First-principles data

The Ge_Si–Fe_i complex in Si (silicon) (charge +1, spin 3/2, about Cs symmetry, nucleus: Si with 4 Si at 2.33 to 2.35 Å, 4.8 Å from the atom with the most spin) was studied in HSE06, where its site spin magnetisation (Voronoi-cell integration) equals 0.017 electrons, its PAW-sphere s spin population of the atom equals 0.002 electrons and its p-orbital spin population in the atom's PAW sphere equals 0.009 electrons.

The P_Si–V_Si complex in 4H-silicon carbide (4H polytype, charge -1, spin 1, on the hexagonal site of Si and the quasi-cubic site of Si, about Cs symmetry, nucleus: Si with 4 C at 1.83 to 1.92 Å, 1.83 Å from the atom with the most spin, mean of 2 alike) was studied in DD-PBE0 on HSE06 geometries, where its site spin magnetisation (Voronoi-cell integration) equals 0.018 electrons.

Within r2SCAN on HSE06 geometries, the F_O–F_i complex in monoclinic hafnium oxide (charge -1, spin 1/2, on the O site with 3 Hf at a mean 2.08 Å, about C1 symmetry, nucleus: Hf with 7 O at 2.05 to 2.26 Å, 3.42 Å from the atom with the most spin) is found to have a site spin magnetisation (Voronoi-cell integration) of 0.018 electrons.

The C_N–H_i complex in β-silicon nitride (charge -1, spin 1/2, on the N site with 3 Si at a mean 1.74 Å, about Cs symmetry, nucleus: Si with 4 N at 1.73 to 1.84 Å, with the most spin, mean of 2 alike) was studied in r2SCAN on HSE06 geometries (remark: this charge is never the stable one), where its site spin magnetisation (Voronoi-cell integration) equals 0.219 electrons.

Within r2SCAN on HSE06 geometries, the C_Si–V_O complex in α-quartz silica (charge +1, spin 1/2, about C1 symmetry, nucleus: Si with 3 O at 1.62 Å, with the most spin) (remark: this charge is never the stable one) is found to have a site spin magnetisation (Voronoi-cell integration) of 0.690 electrons.